At the r2SCAN level, the (100) surface of Nb₅Mn₄P₄ (I4/m, #87) (top layer a half-occupied layer of Nb, then a half-occupied layer of P, a half-occupied layer of Nb and Nb) shows a surface energy of 2.29 J/m2. According to r2SCAN, a neutral Fe vacancy in B20 FeGe (P213) (Fe-rich) has a unrelaxed formation energy of 0.71 eV and a change of net moment of 2 μB. At the r2SCAN+rVV10 with HSE06 band edges level, interstitial H (Hᵢ) in Cu₂CdSnTeSe₃ (Cm, #8) (in the growth environment that most promotes this defect) (remark: further charges may be stable) shows a formation energy with Fermi level at valence band top (charge +1) of 1.17 eV and a formation energy with Fermi level at valence band top (charge -1) of 2.33 eV. According to r2SCAN, an In–vacancy defect pair (InGa–VAs) in gallium arsenide has a transition level above valence band (+1/-1) of 0.61 eV and a transition level above valence band (-1/-2) of 0.96 eV.